compound	symmetry	system	functional	remark	result	measured
Ca-In compound Ca2In	Cmcm	at 4.5 GPa	DFT-r2SCAN	doubtful: the cell's symmetry or starting geometry may have kept it from a lower structure	near-Fermi-level density of states (DOS, window half-width ≈ 0.2 eV) 0.616 states/eV per atom	-
Cr-Mo compound Cr3Mo5	Im-3m	-	r2SCAN+rVV10	-	near-Fermi-level density of states (DOS, window half-width ≈ 0.2 eV) 0.565 states/eV per atom	-
Ru-Cu-Al compound RuCu3Al5	I-4m2	+2.4% uniaxial strain along [100]	DFT-HSE06	-	near-Fermi-level density of states (DOS, window half-width ≈ 0.2 eV) 0.356 states/eV per atom	-
Ti-Pd compound Ti3Pd5	P4/mmm	+1.2% uniaxial strain along [100]	MS2	-	near-Fermi-level density of states (DOS, window half-width ≈ 0.2 eV) 0.626 states/eV per atom	-
Ta-Mn compound Ta5Mn	Cmmm	-1.5% biaxial strain in the (001) plane	optB88-vdW	-	near-Fermi-level density of states (DOS, window half-width ≈ 0.2 eV) 0.988 states/eV per atom	-
gamma-manganese monosulfide	P6_3mc	at 1 GPa	DFT-PBEsol	not the ground state	near-Fermi-level density of states (DOS, window half-width ≈ 0.2 eV) 0.544 states/eV per atom; average electron speed at the Fermi level 1.982 10⁵ m/s; spin polarisation of the electronic states near the Fermi level -45.41 %; maximum local spin moment 4.235 Bohr magnetons; magnetocrystalline anisotropy K per atom (K > 0 for an easy axis) -0.010 meV per atom; magneto-crystalline anisotropy energy (MAE) per volume (positive values favour an easy axis) -0.080 MJ/m³	MnS (wurtzite, P63mc) at ambient pressure: ordered moment = 5 μB (for Mn)
Pd4MnNi4	I4/mmm	-	DFT-PBEsol	-	near-Fermi-level density of states (DOS, window half-width ≈ 0.2 eV) 1.166 states/eV per atom; spin polarisation of the electronic states near the Fermi level -32.55 %; maximum local spin moment 3.333 Bohr magnetons	-
V-Fe-Co compound V2FeCo	P4/mmm	-	rMS-RPBEl	-	near-Fermi-level density of states (DOS, window half-width ≈ 0.2 eV) 1.032 states/eV per atom; average electron speed at the Fermi level 2.335 10⁵ m/s; spin polarisation of the electronic states near the Fermi level 65.19 %; maximum local spin moment 1.368 Bohr magnetons	-